substitutional aluminum on an hafnium site in a-Hf41Si11N48, mean over sites by PBEsol on r2SCAN geometries (remark: not checked against measurements; a learned potential made the glass; some hops differ from the host atom's; some hops end in hardly any well; sites were chosen for an easy hop of the host's atom) => Ea(vacancy hop) − Ea(Hf self-hop), from barrier difference minus vacancy binding -1.10 eV